Simulation summary

formula	space group	case	theory	remark	minimum xenon ion kinetic energy to reach the recoil threshold for any stable defect [eV]	minimum incident electron energy to transfer the threshold displacement energy (any surviving defect) [keV]
GaN	P63mc	recoiling Ga atom, wurtzite structure, bonded to 4 N, 192-atom cell at 0 K, kicked about 3° off [11-20], 33° from pointing at a bonded neighbour, on a line that passes 0.2 Å from the Ga atom 3.2 Å ahead	r²SCAN molecular dynamics	not checked against measurements; the pseudopotentials are a few % off in the closest collision; from the kinematics of one head-on collision with a free atom	78.1	1090